Calculated properties

Compound, Space group, Method, CIE L*, CIE 1976 a* coordinate, Yellowness (b*), Chroma in the CIE L*a*b* colour space
Mg3Ag4Al4, Immm, r2SCAN, 88, 0.00, 3, 3
YCoRuGa₂, I-4m2, r2SCAN, 77, -1, 9, 9
La₂PdGe₃, Pmm2, r2SCAN, 76, 0.00, 3, 3
Ba₂AuSi₂, C2/m, r2SCAN, 70, 1, 0.00, 1
CaRh₆P₄, P-6m2, r2SCAN, 76, 1, -3, 3
MgZrAu₄, Cmmm, r2SCAN, 76, -4, -2, 5
Zr₃RuIr₂Ga₃, P-62m, r2SCAN, 75, -4, -2, 4
Zr₆PdTe₂, P-62m, r2SCAN, 79, 0.00, 6, 6
Sr₅Mg₄Al, P4/mmm, r2SCAN, 82, -6, 2, 7
Hf₄AgIn₅, P4/mmm, r2SCAN, 77, 2, 1, 2
EuFe₂Si₂, I4/mmm, r2SCAN, 75, 0.00, 5, 5
LaY₂Al, Immm, r2SCAN, 80, 1, 0.00, 1
NbCoRhZn, F-43m, r2SCAN, 79, -1, -3, 3
ZrTa₂Ga₄, I4/mmm, r2SCAN, 75, 5, -3, 6
Ti₂Cu₄GaAl, P4/mmm, r2SCAN, 68, 6, 2, 6
BaIrPdGa2, P4/nmm, r2SCAN, 80, -2, 2, 3
SrCa2Ag3, P4/mmm, r2SCAN, 80, -6, 4, 7
Hf2PdGa, P4/mmm, r2SCAN, 78, -2, 4, 5
Nb₂NiGa₃, P6₃/mmc, r2SCAN, 78, -1, 4, 4
CuAu5In2, Pbam, r2SCAN, 87, 1, 6, 6
Hf₂TiNbN, P4/mmm, r2SCAN, 78, -1, 5, 5
LaRh, P6₃/mmc, r2SCAN, 74, -1, -3, 4
Pd₉Al₂Sb, P4/mmm, r2SCAN, 83, 0.00, -1, 1
La2Ni3RhGa4, P-4m2, r2SCAN, 81, -1, 6, 6